Simulation summary

According to DFT-PBEsol, Ag2CuSn (#31) (at p = 4 GPa) has a largest Cu–ligand distance in the first coordination shell of 2.894 Å and a (V − V0)/V0 of -3.329 %.